DFT results

tohdite (Al5O7(OH)) by diffusion Monte Carlo on cohesion (with LDA's fixed nodes) -> DMC atomization energy per atom 6.19 eV per atom
monoclinic (NH4)2(H3PO4)(SO4) (#7) by diffusion Monte Carlo on cohesion (with LDA's fixed nodes) -> DMC atomization energy per atom 3.95 eV per atom
BaSrSiO4 (P-3m1) by diffusion Monte Carlo on cohesion (with LDA's fixed nodes) -> DMC atomization energy per atom 5.98 eV per atom
BaY2F8 (I222) by diffusion Monte Carlo on cohesion (with LDA's fixed nodes) -> DMC atomization energy per atom 5.98 eV per atom
tetragonal ordered MgTe0.2Se0.8 (#119) by diffusion Monte Carlo on cohesion (with LDA's fixed nodes) -> DMC atomization energy per atom 3.45 eV per atom
rhombohedral Mg3Al2Se6 (#166) by diffusion Monte Carlo on cohesion (with LDA's fixed nodes) -> DMC atomization energy per atom 3.80 eV per atom
B4 MgSe by diffusion Monte Carlo on cohesion (with LDA's fixed nodes) -> DMC atomization energy per atom 3.57 eV per atom [experimental value: MgSe (phase not stated): cohesive energy 662 kJ/mol (heats of formation)]
monoclinic K3HSe2O8 (#15) by diffusion Monte Carlo on cohesion (with LDA's fixed nodes) -> DMC atomization energy per atom 3.70 eV per atom